Formula  Symmetry  Theory  Result
Tl2MoS4  Pnma, orthorhombic  r2SCAN+rVV10  mass per unit volume 5.53 g/cm³; signed distance to the hull of all other phases (positive above) 45 meV per atom; cohesive energy per atom 3.86 eV atom⁻¹
DyBi  Fm-3m, cubic  DFT-r2SCAN  phonon-limited resistivity at room temperature along the most conductive direction (r2SCAN) 24.54 micro-ohm cm; r2SCAN electrical resistivity anisotropy ratio (max/min) 1.00; r2SCAN electron-phonon resistivity at 77 K in the Ziman approximation 4.78 micro-ohm cm; temperature coefficient of the phonon-limited resistivity at room temperature in r2SCAN 0.347 % per K; r2SCAN Drude scattering time τ at room temperature 38.9 fs; plasma energy ħω_p (r2SCAN) 2.26 eV
Zn3GaAl5  P3m1, trigonal  isotropic Eliashberg theory in r2SCAN  isotropic Migdal–Eliashberg critical temperature 0.9 K
InAl2F7  Pmc21  an optimally tuned hybrid (PBE-based, with a spin-orbit correction)  calculated energy difference ΔE_g between the smallest direct and fundamental band gaps using the optimally tuned (OT) hybrid 0.00 eV
huanzalaite (MgWO4)  -  r2SCAN+U  ε_inf 4.06; frequency of the lowest Γ-point optical mode 101 cm^-1; highest zone-centre vibrational frequency including the LO shift 924 cm^-1; lowest polar phonon frequency 200 cm^-1; static birefringence Δn(0) 0.99
TaOBr3  P42/m, tetragonal  a fit to the RPA's screening (on r2SCAN's bands)  inverse screening length μ 1.12 Å⁻¹
PdTc2O8  P-4, tetragonal  vdW-DF3-opt2  net spin moment 0.0 μB/atom
Ca2GeSe3(010) surface  Cm, monoclinic  r2SCAN+rVV10  surface energy 0.6 J/m²